formula	space group	system	experimental value	functional	result
Mn-Ni-Pd compound Mn₄Ni₃Pd	#229	under an applied pressure of 8 GPa	-	DFT-LDA	net magnetization 0.00 μB per atom
Al₂GaBAs₄	#111	(001) plane strained biaxially by +2.4%, remaining dimensions unchanged	-	DFT-LDA	direction-averaged hole mass m_h (harmonic mean) 0.138 m₀
InGa₂N₃ (indium gallium nitride)	#156	-2% (0001) biaxial strain	-	GFN1-xTB (tight binding)	energy relative to the unstrained structure 6.607 meV atom⁻¹; average in-plane normal stress (+ tensile, − compressive) -3.825 GPa
MnFeCo2Ni4	Pmm2	+0.75% biaxial strain in the (001) plane	-	GGA-PBEsol	calculated bandgap 0.00 eV
ZrPtSe₄ (zirconium platinum selenide)	#13	-0.5% (100) biaxial strain	-	rev-vdW-DF2	calculated lowest direct bandgap 0.462 eV
rhombohedral Bi	R-3m	-	a = 4.546, c = 11.862 Å (hexagonal axes, 298 K, asymmetric X-ray film method), density 9803 kg/m³, or 9.803 g/cm³ (rhombohedral)	r²SCAN	a-axis length 4.535 angstrom; unit-cell edge length c 12.36 angstrom; density ρ 9.457 g/cm3; mean NN distance 3.073 angstrom
KLaZr₂O₆ (potassium lanthanum zirconium oxide)	#121	-	-	GGA-PBEsol	average volume per atom 13.7 Å^3/atom
K₂ScBO₄	#216	-	-	HSE	calculated lowest direct bandgap 4.426 eV